SrPd2In3 [Cmcm] / r²SCAN / per-atom electron population of the occupied Pd(4d) states 9.4 / palladium 4d band centre (filled states only, Fermi level at zero) -3.19 eV / per-atom electron population of the occupied In(5s) states 1.2 / indium 5s band centre (filled states only, Fermi level at zero) -5.82 eV / per-atom electron population of the occupied In(5p) states 2.2 / indium 5p band centre (filled states only, Fermi level at zero) -2.84 eV
La₂BiAsO₆ [No. 36] / r²SCAN / per-atom electron population of the occupied La(5d) states 1.1 / VBM-referenced center of mass of the occupied La 5d partial DOS -3.21 eV / per-atom electron population of the occupied La(4f) states 0.2 / VBM-referenced center of mass of the occupied La 4f partial DOS -2.23 eV / per-atom electron population of the occupied Bi(6s) states 1.7 / VBM-referenced center of mass of the occupied Bi 6s partial DOS -8.15 eV